Simulation summary

DFT (PBEsol) run on tetragonal DyCeFe2Si2 (P4mm), under biaxial strain of +1% in the (001) plane finished: magnetic moment = 0.8 μ_B/atom